First-principles data

A Sn-on-N substitution in niobium nitride (Nb4N3) [I4/mmm] (most stable of the symmetry-inequivalent sites) was studied in DFT (r2SCAN) (remark: not checked against measurements), where its defect formation energy of dissolved Sn, chemical potentials set by bulk Sn and N2 equals 9.84 eV. Within rev-vdW-DF2//r²SCAN+rVV10, the etch step Cl2(g) → Cl (held as an anion, near the surface but with no covalent bond to it) + Cl (on a further Ge and a further Si), with the surface's Ge-Si parted (the first reaction of Cl2 near the Si-Ge back bond of (*Ge)2(*GeCl)SiCl) on (100)-oriented Si0.5Ge0.5 with a 2×1 surface whose dimer atoms each carry one Cl (near the site: one Ge that starts bonded to Si at 2.38, Ge at 2.44, Ge at 2.44 and Ge at 2.45 Å, 1.22 nm² cell) (remark: r2SCAN+rVV10 missed its lab check on barriers; another bond may react more easily; one random arrangement of the alloy) is found to have an intrinsic activation barrier (referenced to the adsorbed reactants) of 0.41 eV, an ETS (relative to separated reactants) of 0.20 eV, a reverse activation barrier of 0.54 eV and an overall energy barrier (largest rise from any state to a later one) of 0.41 eV. The O–vacancy pair (V_C–O_C) in diamond (carbon) (M_tot = 3 μ_B at q = -1, M_tot = 2 μ_B at q = -2) was studied in DFT (r2SCAN) (remark: the spin is unsure; the carrier changes its orbital on the way; from an extrapolated curve; such barriers missed their lab check, and real ones can be far lower), where its classical thermal barrier for electron capture from the 1D configuration-coordinate model, starting charge state -1 equals 0.03 eV. Within HSE06 ΔSCF, an N atom (bonded to 1 H at 1.03 Å and 3 Si at 1.81 to 2.06 Å; 4.8 Å from the defect's centre; 3.2 Å into the amorphous Si3N4 from the other interface) at an N vacancy (charge +1; 5.8 Å into the amorphous Si3N4 from the interface) in a stack of SiO2 on Si3N4 (remark: atoms' shifts narrowly missed their lab check; one small model of the interface; atoms move off their sites; a lower structure may be missing) is found to have a change in the same atom's N 1s binding energy on introducing the defect of 2.16 eV.